Simulation summary

Crystal  Symmetry  Case  Functional  Remark  Result
ordered Ta<sub>0.5</sub>Nb<sub>0.5</sub>B  #123  -  HSE  -  theoretical E<sub>g</sub> 0.00 eV
molybdenum nitride MoN  #156  substitutional In on the Mo site (InMo), 1/18 substitution  HSE  -  density of states N(E) averaged over approximately E<sub>F</sub> ± 0.4 eV 0.424 states/eV per atom
Ba2FeNbO6  Fm-3m  Ta substituting for Nb, 1 in 4  r²SCAN  not the ground state  energy of substitution -0.58 eV
(100)-oriented Al<sub>6</sub>PAs<sub>5</sub> surface  #5  film 6.0 angstroms in thickness  GGA-PBEsol  -  conduction band minimum below the vacuum level 5.16 eV
CoCu<sub>3</sub>Sn<sub>6</sub> intermetallic  #14  (001)-oriented surface, film 4.6 angstroms in thickness  HSE  doubtful: it includes the strain energy of another functional's geometry  E<sub>surf</sub> 0.73 J/m2
Ge2Si3C3  Pm  B substituting for Ge (site 2 of 2), 1 in 8  HISS  -  density of states N(E) averaged over approximately E<sub>F</sub> ± 0.4 eV 0.058 states/eV per atom
Ba4ZnCdAs2Sb2  Cm  -  HSE  -  strong optical absorption onset E<sub>onset</sub> at 10 μm⁻¹ 1.715 eV; 589 nm reflectivity 37.21 %; 589 nm refractive index 3.971; 589 nm extinction coefficient 0.764; 193 nm refractive index 1.270; 193 nm extinction coefficient 1.943
hexagonal InGaO3  P63/mmc  Ru substituting for Ga, 1 in 6  GGA-PBEsol  -  total magnetic moment per cell 3.062 μB; maximum site-projected spin moment 1.818 μB
V3CoGaSe8  R3m  As substituting for Se (next to 1 Ga and 3 V), 1 in 16  DFT-LDA  -  total magnetic moment per cell 5.057 μB; maximum site-projected spin moment 0.817 μB
Sc<sub>3</sub>RuAl<sub>2</sub> intermetallic  #123  neutral antisite Sc on the Al sublattice (ScAl), 24 atoms/cell  HSE  -  density of states N(E) averaged over approximately E<sub>F</sub> ± 0.4 eV 0.352 states/eV per atom
NbMo3  P4/mmm  Hf substituting for Nb, 1 in 8  HSE  -  density of states N(E) averaged over approximately E<sub>F</sub> ± 0.4 eV 0.430 states/eV per atom
iron boride Fe<sub>3</sub>B<sub>2</sub>  #127  -  GGA-PBEsol  without LO-TO splitting  top zone-centre optical mode 701 cm-1